formula  case  functional  remark  ¹⁷O NMR quadrupolar coupling parameter C_Q [MHz]  asymmetry ηQ of the quadrupole coupling tensor
amorphous InGaZnO4 cooled from the melt at 3 K/ps  O atom (bonded to 2 Ga and 1 Zn; 3.94 Å from the defect) at an O vacancy (charge +2; the missing O was bonded to 1 In, 1 Ga and 2 Zn; nearest metals Zn at 2.1 Å, Zn at 2.2 Å, Ga at 2.2 Å, In at 2.3 Å and Ga at 2.9 Å)  r²SCAN  such values missed their lab check; a learned potential made the glass  -4.53  0.67